Simulation summary

At the r2SCAN on r2SCAN+rVV10 geometries level, a surface Ru atom (bonded to O and 9 Ru, and to Mo of the adsorbate; 1.1 Å below the adsorbate-free surface's top heavy atom) beside reacted MoOCl4 (split into Cl3MoO (on O and Ru) and Cl (on Ru)) on Ru(0001)-(2×2) with 0.25 ML of O in hcp sites (adsorbed at an areal density of 0.99/nm²) (remark: other products may be lower) shows a Bader charge of Ru (ground state) of 0.05 e and a Bader charge of Ru (with the core hole, counting its charge) of -0.26 e.